L10 NiMn (P4/mmm) / DFT (PBE) / density of states within about 0.4 eV of the Fermi level: 0.691 states/eV per atom / spin polarisation near the Fermi level: -42.10 % / largest spin moment on one atom: 3.536 μB / Drude plasma energy (mean over directions): 5.449 eV / Drude plasma energy (in the basal plane): 5.016 eV / Drude plasma energy (along c): 6.226 eV
Ni3Tl2S2 (R-3m), Cl substituting for S, 12.5% Cl / DFT (PBE) (remark: doubtful: the average over energy may be far from the value at the Fermi level itself, and can even change the other way) / density of states within about 0.4 eV of the Fermi level: 0.596 states/eV per atom
Ru-Pt compound Ru3Pt5 (C2/m), neutral antisite Ru on the Pt sublattice (Ru_Pt) (next to 7 Pt and 5 Ru), 24-atom cell / optB88-vdW / density of states within about 0.4 eV of the Fermi level: 1.059 states/eV per atom
TiTaN2 (titanium tantalum nitride) (P-3m1), neutral N vacancy (V_N), 36-atom cell / DFT (PBE) / density of states within about 0.4 eV of the Fermi level: 0.566 states/eV per atom
Fe6Ga2C (P4/mmm) / LAK / density of states within about 0.4 eV of the Fermi level: 0.589 states/eV per atom / spin polarisation near the Fermi level: -38.45 % / largest spin moment on one atom: 2.749 μB
Sc-Cd-In compound Sc6CdIn (P-6m2), In-site Al (Al_In), 1 in 6 / r2SCAN meta-GGA (remark: doubtful) / density of states within about 0.4 eV of the Fermi level: 1.226 states/eV per atom
TiPt3Si4 (titanium platinum silicide) (Pm) / r2SCAN meta-GGA / density of states within about 0.4 eV of the Fermi level: 0.441 states/eV per atom
Si3CGe2 (P3m1), neutral Cu interstitial defect (Cu_i), 24-atom cell / DFT (PBEsol) / density of states within about 0.4 eV of the Fermi level: 0.178 states/eV per atom
FeNiAs4 (iron nickel arsenide) (R-3m) / MS2 / density of states within about 0.4 eV of the Fermi level: 0.488 states/eV per atom
Mo-Al compound MoAl5 (P6322) / DFT-LDA / density of states within about 0.4 eV of the Fermi level: 0.194 states/eV per atom
Si3C (P3m1), C-site O (O_C), 1 in 9 / GFN1-xTB (tight binding) / density of states within about 0.4 eV of the Fermi level: 0.170 states/eV per atom
SnPbSe2Te (R3m) / DFT-LDA / density of states within about 0.4 eV of the Fermi level: 0.485 states/eV per atom